Computed values

hybrid DFT (HSE06) predicts that gallium at the tin position in rutile tin dioxide (in the q = +1 charge state) has a minimum principal value of the onsite force-constant tensor Φii of the gallium atom of 10.0 eV/Å², an on-site force constant of Ga along the intermediate principal axis of 21.4 eV/Å² and an on-site force constant of Ga along the stiffest direction of 22.9 eV/Å².